Simulation summary

crystal	space group	system	functional	result
ZnSe	-	substitutional In impurity at the Zn site, in the growth limit that most favours this defect	r2SCAN with HSE06 band edges	formation energy with Fermi level at valence band top (charge +1) -1.11 eV; formation energy with Fermi level at valence band top (charge 0) 1.29 eV; formation energy with Fermi level at valence band top (charge -1) 4.16 eV
Cr3SnN	P-4m2	(100) surface, ending in CrSn over Cr2N	DFT (r2SCAN)	work function 4.51 eV
SrCu2S2	Pnma	(210) surface, ending in Cu over Cu and Sr, from the bulk band edges	DFT (r2SCAN)	electron affinity 2.77 eV
SnAl2Au2	P6_3/mmc	(0001) facet, top layer half a layer of Sn, then Au	DFT (r2SCAN)	outer atoms move out from slab middle (Sn) -0.25 Å
IrSbTe	P2_13	Ir vacancy	r2SCAN with HSE06 band edges	zero phonon line (hole capture at charge -1) 0.73 eV; relaxation energy (hole capture at charge -1) 0.08 eV; emission peak if radiative (hole capture at charge -1) 0.65 eV; emission width at 300 K (hole capture at charge -1) 0.15 eV
ZrGeO4	I41/amd	(101) surface, ending in Zr over 2 O, from the bulk band edges	hybrid DFT (HSE06)	electron affinity 1.16 eV
Nb12O29	C2/m	(001) facet, top layer 2 O, then O, 2 O and 3 Nb	DFT (r2SCAN)	work function 3.27 eV
MgZn3S4	P-43m	(210) surface, ending in Mg (out of MgZn) over half a plane of S, half a plane of Zn and 2 S, from the bulk band edges	hybrid DFT (HSE06)	ionization energy 6.83 eV